Simulation summary

* diffusion of the pair of substitutional Ti and a vacancy on Al sites along the coincidence interface of Al3Sc(111) with Ti-terminated TiN(111), lattices matched 1:4 by surface cells, in-plane rotation 0°, TiN lattice strained to fit by -3.4% and -3.4%: DFT-r2SCAN (remark: this method missed its lab check; an idealized interface; not relaxed in its magnetic state) energy of the defect at the boundary minus that of the same defect in bulk Al3Sc 0.12 eV